Computed values

* Ga3AlAs4 [R3m], (11-20) slab, 10.0-Å-thick slab: GGA-PBEsol valence band maximum below the vacuum level 5.03 eV
* SnHf2SiO8 [Immm], neutral vacancy on the oxygen sublattice (next to 2 Hf and 1 Sn), 36-atom cell, chemical potentials of the pure elements: GGA-PBEsol defect formation energy 4.40 eV
* Mg3ZnTe4 [P-43m]: RPBE V/N 34.3 Å³/atom
* Zn4S3Se [Cm]: LDA calculated band gap E_g 1.63 eV
* HfSnSSe3 [P3m1], Br substituting for Se (site 2 of 3), 8.33% Br: r2SCAN+rVV10 (remark: doubtful) total spin magnetic moment of the cell 0.334 Bohr magnetons, largest local spin magnetic moment μ_spin 0.059 Bohr magnetons
* CdHg2Se3 [P3m1]: GGA-PBEsol lattice constant a 4.336 Å, c lattice constant 10.60 Å
* NbVN2 [P3m1], (11-20) slab, 7.8-Å-thick slab: WC density of states within about 0.2 eV of the Fermi energy 0.552 states/eV per atom
* gallium orthoniobate [C2/m], (110) slab, 10.8-Å-thick slab: GGA-PBEsol electron affinity 3.83 eV
* SnGe3Si2N8 [Pm], neutral nitrogen-on-germanium antisite defect (site 2 of 3), supercell of 28 atoms: GGA-PBE calculated widest gap in the density of states around E_F 0.287 eV, calculated gap between the highest occupied and lowest unoccupied levels 0.000 eV
* HfZrSe4 [P-3m1], neutral hafnium-on-zirconium antisite defect, supercell of 24 atoms: PBE+D3(BJ) calculated gap between the highest occupied and lowest unoccupied levels 0.123 eV
* LiBSiO4 [I-4], Ni substituting for B, 1 in 5: r²SCAN lattice constant a 4.421 Å, c lattice constant 7.066 Å, doped-site bond distance d_avg, averaged over the 4 nearest neighbours 1.809 Å, relative change in mean atomic volume 4.891 %
* Janus PtSSe, nanosheet, 4L: GGA-PBEsol (remark: doubtful) WF 5.60 eV